Simulation summary

formula; symmetry; case; method; remark; result
cubic scandium trialuminide (Al3Sc); Pm-3m; off-stoichiometric, +0.2 at.% Sc; PBEsol + dilute-defect thermodynamics; "the same calculation in r2SCAN missed its lab check on diffusion in compounds; a lower path may exist"; "Ea,eff(V_Sc, 300 °C), formation plus migration 6.06 eV; effective Ea of diffusion by the divacancy mechanism at 300 °C, sum of formation and migration energies 5.23 eV"
orthorhombic scandium monosilicide (ScSi); Cmcm; off-stoichiometric, +0.2 at.% Si; r²SCAN + dilute-defect thermodynamics; this method missed its lab check on diffusion in compounds; "Ea^eff (V_Sc, a axis, 300 °C), formation + migration 2.87 eV; total effective activation energy Qa for diffusion parallel to the a axis by the Sc antisite/vacancy defect pair at 300 °C, sum of formation and migration terms 12.80 eV; effective diffusion activation energy Ea at 300 °C, Sc self-interstitial mechanism, a direction, sum of formation and migration energies 8.08 eV; effective diffusion activation energy Ea at 300 °C, Si self-interstitial mechanism, a direction, sum of formation and migration energies 3.33 eV"